First-principles data

crystal, symmetry, system, theory, remark, result, experimental value
Mo2MnS2Se4, P3m1, -, rVV10, not the ground state, "theoretical density 5.691 g/cm^3; average distance from each atom to its closest neighbor 2.487 Å; lattice parameter a 3.300 Å; c-axis length 19.40 Å; ⟨dNN⟩ (Mn site, 6-fold coordination) 2.347 Å", -
hafnium diselenide (HfSe2), "P63/mmc, hexagonal", -, r²SCAN+D3(BJ), -, theoretical density 7.407 g/cm^3; average distance from each atom to its closest neighbor 2.682 Å; lattice parameter a 3.648 Å; c-axis length 13.09 Å; min. NN distance for Hf 2.682 Å, HfSe2 (P-3m1): density = 7.46 g/cm³
RbKTiCl6, I-4, -, r²SCAN, -, "theoretical density 2.623 g/cm^3; average distance from each atom to its closest neighbor 2.603 Å; lattice parameter a 7.012 Å; c-axis length 9.918 Å; ⟨dNN⟩ (Ti site, 6-fold coordination) 2.349 Å", -
Nb2Co8NiTi, "P3m1, trigonal", -, GGA-PBEsol, -, "theoretical density 9.098 g/cm^3; average distance from each atom to its closest neighbor 2.391 Å; lattice parameter a 4.624 Å; c-axis length 7.529 Å; ⟨dNN⟩ (Ti site, 16-fold coordination) 2.720 Å", -
WNi3AlGa, "P4mm, tetragonal", -, GGA-PBEsol, -, "theoretical density 10.41 g/cm^3; average distance from each atom to its closest neighbor 2.501 Å; lattice parameter a 2.731 Å; c-axis length 9.768 Å; ⟨dNN⟩ (W site, 12-fold coordination) 2.659 Å", -
HfMo3W2N6, "P3m1, trigonal", -, r²SCAN, -, "theoretical density 12.32 g/cm^3; average distance from each atom to its closest neighbor 2.184 Å; lattice parameter a 2.879 Å; c-axis length 17.24 Å; ⟨dNN⟩ (W site, 6-fold coordination) 2.181 Å", -
W8Re, "I4/mmm, tetragonal", -, GGA-PBEsol, -, theoretical density 19.64 g/cm^3; average distance from each atom to its closest neighbor 2.721 Å; lattice parameter a 9.439 Å; c-axis length 3.146 Å; mean radius of the first coordination shell around the tungsten site 2.840 Å, -
ZnLa5S8, I-4, -, r²SCAN, -, "theoretical density 5.069 g/cm^3; average distance from each atom to its closest neighbor 2.865 Å; lattice parameter a 8.705 Å; c-axis length 8.787 Å; ⟨dNN⟩ (Zn site, 8-fold coordination) 3.058 Å", -
PbMgSe2, "P4/mmm, tetragonal", P-1 atomic arrangement with 67% mixed pairs, r²SCAN, -, theoretical density 6.310 g/cm^3; average distance from each atom to its closest neighbor 2.944 Å; lattice parameter a 4.172 Å; c-axis length 5.887 Å, -
CuRuFeAl, F-43m, -, GGA-PBEsol, -, "theoretical density 8.273 g/cm^3; average distance from each atom to its closest neighbor 2.527 Å; lattice parameter a 5.835 Å; ⟨dNN⟩ (Cu site, 8-fold coordination) 2.527 Å", -
Co3Cu3Sn2, "Pmmm, orthorhombic", -, GGA-PBEsol, -, "theoretical density 9.761 g/cm^3; average distance from each atom to its closest neighbor 2.607 Å; lattice parameter a 3.763 Å; lattice parameter b 3.779 Å; c-axis length 7.235 Å; ⟨dNN⟩ (Co site, 12-fold coordination) 2.629 Å", -
Pt4CoRhCu8, "P2/m, monoclinic", -, GGA-PBEsol, -, theoretical density 13.48 g/cm^3; average distance from each atom to its closest neighbor 2.554 Å; lattice parameter a 4.572 Å; lattice parameter b 2.660 Å; c-axis length 14.78 Å; conventional unit cell angle β 96.28 °, -
KAgO2, C2/m, -, HSE, -, theoretical density 4.449 g/cm^3; average distance from each atom to its closest neighbor 2.180 Å; lattice parameter a 7.512 Å; lattice parameter b 3.016 Å; c-axis length 6.886 Å; conventional unit cell angle β 121.1 °, -
TiMoPtSi3, "Amm2, orthorhombic", -, GGA-PBEsol, -, "theoretical density 8.198 g/cm^3; average distance from each atom to its closest neighbor 2.522 Å; lattice parameter a 3.273 Å; lattice parameter b 4.029 Å; c-axis length 13.00 Å; ⟨dNN⟩ (Pt site, 6-fold coordination) 2.551 Å", -
BaBi2Sc2O7, "R32, rhombohedral", -, HSE, -, "theoretical density 5.105 g/cm^3; average distance from each atom to its closest neighbor 2.053 Å; lattice parameter a 5.851 Å; c-axis length 24.92 Å; ⟨dNN⟩ (Sc site, 4-fold coordination) 1.977 Å", -
ordered NbMo0.5W0.5S5, "P-4m2, tetragonal", -, r²SCAN, -, theoretical density 3.614 g/cm^3; average distance from each atom to its closest neighbor 2.189 Å; lattice parameter a 8.348 Å; c-axis length 5.184 Å; mean radius of the first coordination shell around the sulfur site 2.305 Å, -
palladium chloride (PdCl2), "Pa-3, cubic", -, GGA-PBEsol, -, "theoretical density 5.300 g/cm^3; average distance from each atom to its closest neighbor 2.475 Å; lattice parameter a 6.057 Å; ⟨dNN⟩ (Cl site, 3-fold coordination) 2.475 Å", "PdCl2 (orthorhombic, Pnnm): density = 4 g/cm³ (291 K)"
CoNi4Fe3, "I4/mmm, tetragonal", -, GGA-PBEsol, doubtful, "theoretical density 8.960 g/cm^3; average distance from each atom to its closest neighbor 2.457 Å; lattice parameter a 3.475 Å; c-axis length 14.16 Å; ⟨dNN⟩ (Ni site, 12-fold coordination) 2.473 Å", -
Y2RuNiGe4, "Amm2, orthorhombic", -, GGA-PBEsol, -, "theoretical density 7.219 g/cm^3; average distance from each atom to its closest neighbor 2.519 Å; lattice parameter a 4.163 Å; lattice parameter b 4.107 Å; c-axis length 16.90 Å; ⟨dNN⟩ (Ru site, 5-fold coordination) 2.427 Å", -
GePtS3Se, "Pm, monoclinic", -, r²SCAN+rVV10, -, theoretical density 6.077 g/cm^3; average distance from each atom to its closest neighbor 2.392 Å; lattice parameter a 5.654 Å; lattice parameter b 3.523 Å; c-axis length 6.076 Å; conventional unit cell angle β 91.00 °, -
TaMoRuNi5, Pmm2, -, r²SCAN, -, "theoretical density 11.33 g/cm^3; average distance from each atom to its closest neighbor 2.542 Å; lattice parameter a 3.632 Å; lattice parameter b 3.736 Å; c-axis length 7.251 Å; ⟨dNN⟩ (Ni site, 12-fold coordination) 2.589 Å", -
MgMn3Te4, "P-43m, cubic", -, GGA-PBEsol, not the ground state, "theoretical density 4.635 g/cm^3; average distance from each atom to its closest neighbor 2.721 Å; lattice parameter a 6.305 Å; ⟨dNN⟩ (Mn site, 4-fold coordination) 2.711 Å", -
C4H6N2Se4, "P-1, triclinic", under 1 GPa pressure, HSE06+D3, -, theoretical density 3.205 g/cm^3; average distance from each atom to its closest neighbor 1.315 Å; mean radius of the first coordination shell around the selenium site 1.894 Å, -
Co8PtIr, "P3m1, trigonal", -, GGA-PBEsol, -, "theoretical density 12.40 g/cm^3; average distance from each atom to its closest neighbor 2.443 Å; lattice parameter a 2.568 Å; c-axis length 20.12 Å; ⟨dNN⟩ (Pt site, 12-fold coordination) 2.607 Å", -
CoAl2Sn2, "C2/m, monoclinic", -, r²SCAN, -, theoretical density 6.149 g/cm^3; average distance from each atom to its closest neighbor 2.520 Å; lattice parameter a 9.095 Å; lattice parameter b 3.964 Å; c-axis length 10.51 Å; conventional unit cell angle β 92.56 °, -
SrCuMnGe2, C2, -, GGA-PBEsol, not the ground state, theoretical density 6.429 g/cm^3; average distance from each atom to its closest neighbor 2.578 Å; lattice parameter a 5.837 Å; lattice parameter b 17.73 Å; c-axis length 6.009 Å; conventional unit cell angle β 118.9 °, -
Pb3Sn2HgS6, "C2/m, monoclinic", -, GGA-PBEsol, -, theoretical density 7.152 g/cm^3; average distance from each atom to its closest neighbor 2.768 Å; lattice parameter a 17.71 Å; lattice parameter b 4.128 Å; c-axis length 8.230 Å; conventional unit cell angle β 104.8 °, -
Mn4Ni5, "I4/m, tetragonal", -, GGA-PBEsol, -, "theoretical density 9.067 g/cm^3; average distance from each atom to its closest neighbor 2.359 Å; lattice parameter a 8.618 Å; c-axis length 2.531 Å; ⟨dNN⟩ (Mn site, 13-fold coordination) 2.489 Å", -
AlV3C2N2, "P-6m2, hexagonal", -, GGA-PBEsol, -, "theoretical density 5.400 g/cm^3; average distance from each atom to its closest neighbor 2.074 Å; lattice parameter a 2.807 Å; c-axis length 10.45 Å; ⟨dNN⟩ (Al site, 6-fold coordination) 2.067 Å", -
AgAlGeS4, C2, -, r²SCAN, -, theoretical density 3.521 g/cm^3; average distance from each atom to its closest neighbor 2.257 Å; lattice parameter a 8.010 Å; lattice parameter b 9.933 Å; c-axis length 12.59 Å; conventional unit cell angle β 108.5 °, -
TiGe, "P63/mmc, hexagonal", -, r²SCAN, -, "theoretical density 4.676 g/cm^3; average distance from each atom to its closest neighbor 2.520 Å; lattice parameter a 4.428 Å; c-axis length 5.040 Å; ⟨dNN⟩ (Ti site, 4-fold coordination) 2.538 Å", "TiGe (orthorhombic, Pmm2): density = 5.86 g/cm³"
SnPAs2, "R3m, rhombohedral", -, rVV10, -, "theoretical density 5.084 g/cm^3; average distance from each atom to its closest neighbor 2.616 Å; lattice parameter a 3.691 Å; c-axis length 24.88 Å; ⟨dNN⟩ (P site, 3-fold coordination) 2.481 Å", -